DFT results

r²SCAN run on SrAgCdF6 (C2) finished: heat of formation = -2.6 eV/atom
r²SCAN run on CaLaMg (P4/nmm) finished: heat of formation = -0.1 eV/atom
r2SCAN+U+rVV10 run on TiVBr6 (P-31m) finished: heat of formation = -1.2 eV/atom
r2SCAN+rVV10 run on Cs2CeIn2As4 (C2/m) finished: heat of formation = -0.8 eV/atom
r2SCAN+rVV10 run on C15H14O3 (Pc) finished: heat of formation = -0.1 eV/atom
r2SCAN+rVV10 run on KAgOsBr6 (P312) finished: heat of formation = -0.6 eV/atom
r²SCAN run on MgNiGe2 (Cmcm) finished: heat of formation = -0.2 eV/atom
r²SCAN run on TlAcW2O8 (C2/c) finished: heat of formation = -2.6 eV/atom
r²SCAN run on Hf2NiSn (P21/m) finished: heat of formation = -0.4 eV/atom
r²SCAN run on Zr2Pd3Cu2 (C2/m) finished: heat of formation = -0.5 eV/atom
r2SCAN+rVV10 run on C8H4Br6 (P21/c) finished: heat of formation = 0.1 eV/atom
r²SCAN run on Hf2NbRu5B2 (P4/mbm) finished: heat of formation = -0.7 eV/atom